PET-MAD-S 1.6+D3(BJ) (machine-learned potential) predicts that Al4TeSe2S [P3m1] has a volume of 25 Å³/atom.